Computed values

3C-SiC (F-43m), Ag_Si defect, 3C polytype, charge +1, spin 1, about C3v symmetry, nucleus: Si with 4 C at 1.88 to 1.89 Å, 1.88 Å from the atom with the most spin, mean of 3 alike by PBEsol on HSE06 geometries (remark: the isotropic part lacks core polarization) => isotropic ²⁹Si hyperfine coupling a 6.23 MHz, axial ²⁹Si hyperfine coupling b (A∥ = a + 2b) 0.11 MHz
Si, Te_Si-F_i, charge 0, spin 1/2, about C3v symmetry, nucleus: Si with 4 Si at 2.36 Å, 4.49 Å from the atom with the most spin, mean of 3 alike by PBEsol on HSE06 geometries (remark: the cell is far too small for this state; sensitive to the k-mesh; the isotropic part lacks core polarization) => isotropic ²⁹Si hyperfine coupling a -25.7 MHz, axial ²⁹Si hyperfine coupling b (A∥ = a + 2b) 0.01 MHz